TiZr3O8 (No. 215), at 7.5 GPa | PBEsol (remark: doubtful) | electron effective mass m*: 1.87 m_e
CoHgC4N4Se4 (No. 82) | HISS | electron effective mass m*: 4.34 m_e
AlAuSTe (No. 24) | WC | electron effective mass m*: 0.09 m_e
Rb2PbBr2I2 (I4/mmm) | HSE06 | electron effective mass m*: 0.26 m_e
Cl (No. 61) | rVV10 | electron effective mass m*: 1.35 m_e
Cd3STe2 (Imm2), -2% biaxial strain in the (001) plane | LDA | electron effective mass m*: 0.06 m_e
BiSrCsBr6 (No. 163), on the lattice of CsCaBiBr6 | HSE06 | electron effective mass m*: 2.08 m_e
Ba2MgBi2 (Cmc21), -2.4% uniaxial strain along [010], other dimensions held | r2SCAN | electron effective mass m*: 0.14 m_e
Mg5OSe4 (Immm) | r2SCAN | electron effective mass m*: 0.22 m_e
Zn3STe2 (No. 21) | mTASK | electron effective mass m*: 0.13 m_e
VLaS4 (No. 88) | r2SCAN (remark: doubtful) | electron effective mass m*: 1.85 m_e
ZnAs2Te (No. 160), +1% biaxial strain in the (0001) plane | HSE06+D3 (remark: doubtful) | electron effective mass m*: 0.23 m_e
Ba3Sb2P4 (C2/c) | r2SCAN | electron effective mass m*: 0.48 m_e
HfCdSi2O7 (No. 5) | r2SCAN | electron effective mass m*: 0.50 m_e
CH4N2Se (No. 26) | rVV10 | electron effective mass m*: 2.18 m_e
BaSbH (No. 1) | PBEsol (remark: doubtful) | electron effective mass m*: 0.19 m_e
PtCaO3 (No. 63), +2.25% shear strain between [100] and [010] | GLLB-SC | electron effective mass m*: 1.29 m_e
CN (No. 58), at 16 GPa | LDA (remark: doubtful: the k-points may have missed a band edge, or a crossing of bands) | electron effective mass m*: 1.06 m_e
C2I4O2Pt2 (No. 15), +1.6% biaxial strain in the (010) plane | r2SCAN+D3(BJ) (remark: doubtful) | electron effective mass m*: 1.93 m_e
Rb2K2CdBi2 (R-3m), +2% biaxial strain in the (10-10) plane, other dimensions held | PBEsol (remark: doubtful: the gap is so narrow that the bands may be inverted) | electron effective mass m*: 0.17 m_e
α-UNa2O4 | LDA (remark: doubtful) | electron effective mass m*: 7.84 m_e
InRbAs (No. 12) | TM (remark: doubtful) | electron effective mass m*: 0.20 m_e
Cd3Zn3Se5Te (P3m1) | HSE06 | electron effective mass m*: 0.12 m_e
CH8N4O4S (No. 2), at 1 GPa | r2SCAN+D3(BJ) (remark: doubtful) | electron effective mass m*: 5.00 m_e
C10H2I2O2S2 (No. 14), at 1.5 GPa | r2SCAN+D3(BJ) (remark: doubtful) | electron effective mass m*: 2.26 m_e
FeSi2 (No. 64), at 4 GPa | PBEsol (remark: doubtful: two programs disagree under PBEsol) | electron effective mass m*: 5.01 m_e
Re2Nb2S7Te (No. 6), +0.5% uniaxial strain along [010] | r2SCAN+rVV10 | electron effective mass m*: 1.44 m_e
GeSi2O6 (No. 21) | mBJ | electron effective mass m*: 0.66 m_e
C12H6N2O2S2 (No. 14), at 6 GPa | rSCAN (remark: doubtful) | electron effective mass m*: 1.39 m_e
GeC (No. 156), at 4 GPa | r2SCAN | electron effective mass m*: 0.45 m_e
C2H6N4Se2 (No. 14), at 4.5 GPa | r2SCAN+D3(BJ) | electron effective mass m*: 1.80 m_e
PdSrSb2O6 (No. 146) | PBEsol (remark: doubtful: two programs disagree under PBEsol) | electron effective mass m*: 1.15 m_e